an interstitial O at the 180° domain wall on (010) in polar orthorhombic (Pca21) HfO2 (with the tetragonal pattern kept and the polar layers in register, charge -2, defect at (0, 0, 0.5) of the non-polar parent's cell, one defect per 53 Å² of wall, wall moving with oxygen staying in its cation tetrahedron) was studied in r2SCAN on r2SCAN+rVV10 geometries (remark: not checked against measurements), where its E_b of the pristine domain wall (same wall area) equals 0.282 eV.

Within r2SCAN+rVV10, P42/nmc Sr:ZrO2 (6.25% Sr on the cation sublattice, 3.12% compensating V_O on the O sublattice, dopants filling adjacent (010) cation planes in sequence, indexed in the polar-phase cell) (stress-free, Zr30Sr2O62 cell) (remark: not checked against measurements) is found to have a min(a_pc, b_pc, c_pc) of 5.131 Å, a median of the three pseudocubic lattice parameters of 5.137 Å and a largest of the three pseudocubic cell lengths of 5.151 Å.

Benzoic acid adsorbed on bare W(110) slab (1.13 nm² cell) was studied in transition-state theory on optB88-vdW//r2SCAN+rVV10 (remark: not checked against measurements), where its Arrhenius desorption activation energy of the intact molecule at 250 °C equals 3.49 eV, its common logarithm of k_des in s⁻¹ for the molecularly adsorbed species leaving intact at 150 °C equals -21.3, its common logarithm of k_des in s⁻¹ for the molecularly adsorbed species leaving intact at 250 °C equals -13.3, its common logarithm of k_des in s⁻¹ for the molecularly adsorbed species leaving intact at 350 °C equals -8.0 and its common logarithm of k_des in s⁻¹ for the molecularly adsorbed species leaving intact at 450 °C equals -4.1.

the gas-phase electron-impact dissociative ionization e + MnOF → MnF⁺ + O + 2e was studied in PBE0-D3(BJ)//ωB97X-D3(BJ) (remark: not checked against measurements), where its thermochemical threshold at 0 K equals 12.01 eV.

Within LDA, perovskite CaTiO3 with 1 Y for Ca and 1 Al for Ti in 8 formula units (one quasi-random cell, stress-free, space group P1, pseudocubic axes a ≤ b ≤ c) (remark: not checked against measurements; includes local shifts around the defects) is found to have a mean Ti polar displacement along the a axis of 0.005 Å, a polar displacement parallel to b averaged over titanium sites of 0.008 Å and an average polar shift of Ti in the c direction of 0.014 Å.

Within DD-PBE0 on HSE06 geometries, the chlorine–vacancy complex (ClO–VO) in m-zirconium dioxide (charge -2, spin 1/2, on the O site with 4 Zr at a mean 2.21 Å and the O site with 3 Zr at a mean 2.09 Å, about C1 symmetry, nucleus: Zr with 6 O at 2.08 to 2.28 Å, 3.28 Å from the atom with the most spin) is found to have a site spin magnetisation (Voronoi-cell integration) of 0.089 electrons.

The reaction GaCl3(g) → GaCl2* + Cl* (dissociative adsorption; GaCl2 goes to the Ga atom and Cl to the As atom) at a threefold atom at the trench's edge and the dimer atom that it bears (bare Ga and bare As) on clean GaAs(001) beta2(2x4) (2.55 nm² cell) was studied in HSE06-D3(BJ)//r2SCAN+rVV10 (remark: not checked against measurements), where its adsorption energy prior to reaction, negative for binding equals -1.86 eV and its reaction energy for the lowest-energy site found, from separated reactants to product equals -1.48 eV.

Within r2SCAN ΔSCF on r2SCAN+rVV10 geometries, an O atom (in C7H9O2Si; bonded to H and Si; accepting an H bond from O, donating an H bond to O) of the adsorbed product of the step O-SiPh(OMe)2* + H2O → O-SiPh(OH)(OMe)* + MeOH (earlier: SiPh(OMe)3 binds at O-H and loses OMe as MeOH) on α-cristobalite SiO2(101) with 4.9 single silanols per nm² (coverage 0.61 per nm²) (remark: its lab check passed, but had no case like this; the product may have lower forms) is found to have an O 1s BE (vs. E_vac of the adsorbate-free surface, one-point calibration to experiment) of 538.37 eV, an O 1s relative binding energy (substrate line set to zero) of 0.40 eV, an O 1s CLS in the initial-state approximation, relative to the substrate peak of 0.09 eV and an O 1s core-level shift from the substrate line (final-state part only) of 0.31 eV.

Sodium interstitial migration in tetragonal tungsten disilicide in I4/mmm, no. 139 was studied in RPBE on r2SCAN geometries (remark: not checked against measurements; may not be converged with the cell's size), where its solution energy at the highest saddle point, relative to bulk Na equals 10.13 eV.

Within r2SCAN+rVV10, Pca2₁ Hf0.5Zr0.5O2 with 6.25% Ti on the cation sites ((001) film at -3% biaxial strain, one quasi-random Hf15Zr15Ti2O64 cell, single domain, axis 1 the long one and 3 along the polarization as counted from fluorite) (remark: not checked against measurements) is found to have a C44 of 96 GPa, a C55 of 110 GPa and a C66 of 161 GPa.

Within r²SCAN, the hydrogen–nitrogen complex (H_i–N_i) in wurtzite aluminum nitride (charge 0, C1 symmetry, local vibrational mode: the 2nd highest of 4, a bend or wag of H across its bond to N) is found to have a harmonic ¹⁴N → ¹⁵N isotope shift for the defect N atom of -2.1 cm-1 and a change in harmonic vibrational wavenumber when one ¹⁴N lying 1.46 Å from the defect's nitrogen is replaced by ¹⁵N of -2.0 cm-1.

the dissociation of adsorbed CH3OH into adsorbed CH3O and H on Ru(10-15) was studied in harmonic transition-state theory on r2SCAN+rVV10//rev-vdW-DF2 (remark: the same calculation in rev-vdW-DF2 missed its lab check on barriers), where its 200 °C forward rate constant, log10(k/s⁻¹) equals 10.1, its 300 °C forward rate constant, log10(k/s⁻¹) equals 10.6, its 400 °C forward rate constant, log10(k/s⁻¹) equals 10.9, its base-10 logarithm of the per-site reverse rate constant in s⁻¹ at 300 °C and unit coverages equals 2.0 and its log10 of the reactive sticking coefficient at 300 °C equals 0.0.

Within ωB97X-D3(BJ), gaseous Rh(NH2)2Cl(PF3) is found to have a μ of 4.88 D.

CH3NH2/θ-CuAl2(001) (Al-terminated) was studied in detailed balance with unit sticking on RPBE//rev-vdW-DF2 (remark: the same calculation in rev-vdW-DF2 missed its lab check on binding energies), where its log10(k_des/s⁻¹) at 200 °C equals 10.7, its log10(k_des/s⁻¹) at 300 °C equals 11.6 and its log10(k_des/s⁻¹) at 400 °C equals 12.3.

Within rev-vdW-DF2, single Mo atom on freestanding pristine monolayer 1H-TaS2 (where it lands) (remark: the same calculation in r2SCAN+rVV10 missed its lab check) is found to have an atom-to-midplane distance of the sheet of 2.07 Å.

Within HSE06 on r2SCAN geometries, an O atom (bonded to 2 Ga and 1 Zn; 2.84 Å from the defect) at an O vacancy holding one H (charge -1; as H on metal; the missing O was bonded to 1 In, 1 Ga and 2 Zn; nearest metals Ga at 1.7 Å, Zn at 1.9 Å, In at 2.4 Å, Zn at 2.5 Å and Ga at 3.5 Å) in amorphous InGaZnO4 (cooled at 3 K/ps) (remark: such values missed their lab check; a learned potential made the glass; it may ionize in a larger cell; metals trap two of the electrons, and in HSE06 such forms are almost never as stable as charge +1) is found to have a ¹⁷O quadrupolar coupling constant C_Q of 4.92 MHz.

solid Ru(C5H4I)(C5H5) (C5H4I has SMILES Ic1cc[cH-]c1) (molecular crystal, space group Pc, 4 formula units per primitive cell, hypothetical packing copied from the Fe analogue) was studied in r2SCAN+rVV10//rev-vdW-DF2 (remark: the same calculation in rev-vdW-DF2 missed its lab check on differences between like compounds), where its static-lattice sublimation energy equals 102.0 kJ mol⁻¹ and its enthalpy of sublimation at 298 K, estimated as the static sublimation energy minus 2RT equals 97.1 kJ mol⁻¹.

the aqueous conversion of [Co(C6H5O7)(OH)(H2O)2]²⁻ (distorted octahedral, quartet, ligand bound by 1 alcohol OH and 2 carboxyl O, protonated at coordinated alcohol O) to [Co(C6H5O7)(OH)(H2O)]²⁻ (trigonal bipyramidal, quartet, ligand bound by 1 alcohol OH and 2 carboxyl O, protonated at coordinated alcohol O) (balanced by liquid water; ligand, in any protonation state: citrate) was studied in r2SCAN-D4/SMD//B3LYP-D4 with no outer waters (remark: not checked against measurements), where its standard ΔG at 25 °C equals -6.6 kJ mol⁻¹.

Within rev-vdW-DF2, an interstitial Se atom inside a free-standing 2H-WSe2 monolayer at −2% biaxial strain is found to have a charge state with the lowest formation energy at midgap E_F of 0.00 e.

the Σ3 (111)[1-10] symmetric tilt grain boundary in bcc Mo (pulled along its normal at 0 K with the lateral lattice held, 30-site bicrystal 4.5 Å across at its narrowest with boundaries 14 Å apart, 450 eV cutoff, strain counted from the clean bicrystal's length, tension positive) was studied in r²SCAN (remark: not fully relaxed), where its normal stress at 22.5% elongation equals 25.2 GPa and its normal stress at 24% elongation equals 24.1 GPa.

the reaction CH2CHCH* → C2H2* + CH2* on Si-terminated IrSi(011) (axes b < a < c) was studied in optB88-vdW//rev-vdW-DF2 (remark: not checked against measurements), where its ΔE_rxn (species adsorbed separately) equals 0.73 eV.

Within detailed balance with unit sticking on rev-vdW-DF2, the C2H2/Ir(211) adsorption system (remark: this method missed its lab check on binding energies) is found to have a log10(k_des/s⁻¹) at 200 °C of -18.4, a log10(k_des/s⁻¹) at 300 °C of -12.2 and a log10(k_des/s⁻¹) at 400 °C of -7.8.

Within HSE, C on N's site next to a vacancy of N in BN in F-43m (in its lowest form at each charge) (remark: not checked against measurements) is found to have a hydrostatic strain-induced shift in formation energy for charge state q = +2 at ΔV/V = -1.5%, with E_F at the valence band maximum of 231 meV, a hydrostatic strain-induced shift in formation energy for charge state q = +2 at ΔV/V = +1.5%, with E_F at the valence band maximum of -234 meV, a formation energy shift for q = +2 at E_F = E_V under -2% in-plane biaxial strain on (001), energetically preferred orientation of 499 meV, a formation energy shift for q = +2 at E_F = E_V under +2% in-plane biaxial strain on (001), energetically preferred orientation of -232 meV, a ΔE_form (-1% strain, uniaxial stress ∥ [110], q = +2, E_F at VBM, most stable orientation) of 161 meV and a ΔE_form (+1% strain, uniaxial stress ∥ [110], q = +2, E_F at VBM, most stable orientation) of -58 meV.

Within r2SCAN-D4/SMD//B3LYP-D4 with 12 explicit outer waters, the aqueous equilibrium [SiO(OH)3]⁻ + C2H4O2 ⇌ [Si(C2H3O2)(OH)4]⁻ (ligand, in any protonation state: acetate) (remark: not checked against measurements, and ωB97M-V/SMD's mean absolute error on binding constants is 1.8 log units) is found to have a log K at 25 °C of -3.6.